r2SCAN meta-GGA gives Sb3AlNAs3 (space group Cm) ((001) biaxial strain, ε_∥ = +3%, ε_⊥ = 0) (remark: doubtful: it relaxed to a cell whose proportions differ from the given one's by over 8%) a lowest optical phonon at the zone centre (negative if imaginary) of 26.70 cm⁻¹.

DFT-LDA gives FeSi2 (space group P4/mmm) (+1% uniaxial strain along [001]) a lowest optical phonon at the zone centre (negative if imaginary) of 232.2 cm⁻¹.

DFT (PBEsol) gives SnLiKS2 (space group C2/m) (2 GPa) a lowest optical phonon at the zone centre (negative if imaginary) of 24.42 cm⁻¹.

HSE06 hybrid DFT gives Cd2Au2YMg (space group P-3m1) ((0001) in-plane biaxial strain of +1%) a lowest optical phonon at the zone centre (negative if imaginary) of 48.33 cm⁻¹.

rVV10 predicts that GaSb3Se4Te2 (space group R3m) ((0001) biaxial strain, ε_∥ = +1.6%, ε_⊥ = 0) has a lowest optical phonon at the zone centre (negative if imaginary) of -36.62 cm⁻¹.

DFT (PBEsol) predicts that AlGaP2 (space group P-4m2) (1.5 GPa) has a lowest optical phonon at the zone centre (negative if imaginary) of 113.2 cm⁻¹, a mean lattice thermal conductivity at 300 K of 48.77 W/(m K), a lattice thermal conductivity across the c axis at 300 K of 51.74 W/(m K), a lattice thermal conductivity along the c axis at 300 K of 42.83 W/(m K) and a mean lattice thermal conductivity at 300 K with a single isotope of each element of 49.85 W/(m K).

PET-MAD-S 1.6+D3(BJ) (machine-learned potential) predicts that La2SeF2Cl2 (space group R-3m) has a lowest optical phonon at the zone centre (negative if imaginary) of 52.89 cm⁻¹.

r2SCAN meta-GGA gives InZnTi4C2 (space group P-6m2) a lowest optical phonon at the zone centre (negative if imaginary) of 75.58 cm⁻¹.

r²SCAN+D3(BJ) gives TaZrSeTe3 (space group P3m1) ((0001) in-plane biaxial strain of +1%) a lowest optical phonon at the zone centre (negative if imaginary) of 23.75 cm⁻¹.

EAM (force field) gives Ni2W (space group P6/mmm) a lowest optical phonon at the zone centre (negative if imaginary) of 34.01 cm⁻¹.

DFT (PBEsol) gives Al3WTa2 (space group R-3m) a lowest optical phonon at the zone centre (negative if imaginary) of 79.65 cm⁻¹, a resistivity from phonons at 300 K (in the basal plane) of 83.21 μΩ cm, a resistivity from phonons at 300 K (along c) of 79.53 μΩ cm, an electron-phonon coupling constant λ of 1.112 and an electrons' mean free path at 300 K of 1.940 nm.

DFT-LDA gives α-silver gallate (under +4.5% shear between [11-20] and [0001]) a lowest optical phonon at the zone centre (negative if imaginary) of 82.29 cm⁻¹.

r2SCAN meta-GGA gives RbC2O2 (space group C2/m) (fixed CsC2O2 cell) a lowest optical phonon at the zone centre (negative if imaginary) of 42.47 cm⁻¹, a mean electronic relative permittivity of 2.381 and a long-wavelength refractive index (mean over directions) of 1.543.

HSE06 hybrid DFT predicts that NiRh5 (space group P4/mmm) (-2% strain applied along the [001] axis) has a lowest optical phonon at the zone centre (negative if imaginary) of 104.0 cm⁻¹.

GFN1-xTB (tight binding) gives B2PAs (space group Pmc21) ((001) biaxial strain, ε_∥ = +2.4%, ε_⊥ = 0) a lowest optical phonon at the zone centre (negative if imaginary) of 129.8 cm⁻¹.

DFT (PBEsol) gives nickel disilicide (space group Fm-3m) ((110) in-plane biaxial strain of -2.25%) a lowest optical phonon at the zone centre (negative if imaginary) of 300.8 cm⁻¹, an electron-phonon coupling constant λ of 0.271 and an electrons' mean free path at 300 K of 13.97 nm.

PET-MAD-S 1.6 (machine-learned potential) gives InB4P3As2 (space group I-4m2) a lowest optical phonon at the zone centre (negative if imaginary) of 30.68 cm⁻¹.

r2SCAN meta-GGA gives Ge2N2O (space group Cmc21) (+1% strain applied along the [010] axis) a lowest optical phonon at the zone centre (negative if imaginary) of 143.9 cm⁻¹, a mean electronic relative permittivity of 3.829 and a long-wavelength refractive index (mean over directions) of 1.957. Measurements on Ge2N2O (phase not stated) find a refractive index of 1.8 (film, GeO2 layer nitrided by long ammonia anneal).

r²SCAN+D3(BJ) gives BiTlCl6 (space group P312) (fixed InBiCl6 cell) a lowest optical phonon at the zone centre (negative if imaginary) of 30.91 cm⁻¹.

GAM predicts that Ca4P2ClBr (space group P2/m) has a lowest optical phonon at the zone centre (negative if imaginary) of 57.91 cm⁻¹, a mean electronic relative permittivity of 5.071 and a long-wavelength refractive index (mean over directions) of 2.252.

DFT (PBEsol) predicts that CeAgGe (space group P63mc) has a lowest optical phonon at the zone centre (negative if imaginary) of 64.71 cm⁻¹.

r2SCAN meta-GGA predicts that CaCdBr2 (space group R-3m) has a lowest optical phonon at the zone centre (negative if imaginary) of 14.36 cm⁻¹, a mean electronic relative permittivity of 4.132, a long-wavelength refractive index (mean over directions) of 2.033 and a birefringence (extraordinary less ordinary index) of -0.286.

r²SCAN+rVV10 predicts that ReWSSe3 (space group Pmn21) has a lowest optical phonon at the zone centre (negative if imaginary) of 21.97 cm⁻¹.

B3LYP+SOC predicts that iridium dinitride (space group P21/c) (+1.5% [100] uniaxial strain, lateral dimensions fixed) has a lowest optical phonon at the zone centre (negative if imaginary) of 171.1 cm⁻¹.